DFT results

r2SCAN+rVV10 shifted to the HSE06 gap predicts that LiSbBr4 [P2/m] has a long-wavelength index of refraction of 2.29, an ε_inf of 5.26, a n at 589 nm of 2.47, a static electronic birefringence of 0.087, a birefringence (λ = 589 nm) of 0.095 and an energy at which direct absorption first reaches 1 per micrometre of 2.78 eV.
r2SCAN+rVV10 shifted to the HSE06 gap gives FrCmCl4 [P-1] a long-wavelength index of refraction of 1.75, an ε_inf of 3.05, a n at 589 nm of 1.77, a static electronic birefringence of 0.029, a birefringence (λ = 589 nm) of 0.031 and an Abbe number of 50.
r2SCAN shifted to the HSE06 gap predicts that NaLi2GdBi2 [P-3m1] has a long-wavelength index of refraction of 3.83, an ε_inf of 14.6, a n at 589 nm of 3.68, a static electronic birefringence of 0.073, a birefringence (λ = 589 nm) of 0.133 and an energy at which direct absorption first reaches 1 per micrometre of 0.86 eV.
r2SCAN shifted to the HSE06 gap gives RaSi7P10 [P1] a long-wavelength index of refraction of 3.12, an ε_inf of 9.72, a n at 589 nm of 3.55, a static electronic birefringence of 0.067, a birefringence (λ = 589 nm) of 0.118 and an energy at which direct absorption first reaches 1 per micrometre of 1.73 eV.